[r2SCAN+rVV10] RbScTe2 in R-3m: volume = 33.6 Å³/atom
[DFT-r2SCAN] Hg4OF6 in P42/nmc: formation energy = -1.40 eV/atom
[DFT-r2SCAN] BaSr2Al2Si2 in Immm: calculated band gap = 0.00 eV
[VASP (PBEsol, Makov-Payne)] Al43Ga3In2N48:C at a strain of +2%: (+/−) depth = 0.477 eV, correlation energy U = 0.154 eV
[HSE (33% exact exchange) defect energies in mass action] Zn-doped GaAs (10^18 cm⁻³) grown at 650 °C with an anion share of 0.5 (remark: in holes, at the solubility limit): log10 of the doping limit per cm³ = 19.61
[DFT-r2SCAN] rhombohedral Pb2ScTaO6, Tl_Pb: room-temperature width of the acceptor's emission band = 0.60 eV, defect's Huang-Rhys factor = 24.0
[DFT-r2SCAN] Nb4PtSiSb2 in I4/mcm: volume = 17.8 Å³/atom
[VASP (PBEsol)] Zn-doped CuGaS2 (10^20 cm⁻³) grown at 900 °C with an anion share of 1 and a Cu share of 1: acceptor level = 0.0851 eV, supersaturation = -0.318 eV
[DFT-HSE06] Sr2P2Se6 in P21/c: calculated least direct gap = 3.18 eV
[HSE06+D3] pyrite-type PtP2 in Pa-3: formation energy = -0.89 eV/atom
[DFT-PBE] 1T-VS2: net magnetic moment = 0.00 μB/atom
[DFT-r2SCAN] MgCu2-type BaPt2, (111) surface plane: surface energy = 0.89 J/m2
[DFT-r2SCAN] Ta3S2 in P21: calculated band gap = 0.16 eV
[r2SCAN+D4] LaOI in P4/nmm, (001) surface plane: ionization energy = 6.82 eV
[our DFT code (r2SCAN)] Zn-doped InP (10^15.4 cm⁻³) grown at 480 °C with an anion share of 0.8: log10 of the holes per cm³ = 15.40, acceptor level = 0.0331 eV, log10 of the solubility per cm³ = 17.74, supersaturation = -0.498 eV
[DFT-r2SCAN] Bi2Ti2O7 in Fd-3m: net magnetic moment = 0.00 μB/atom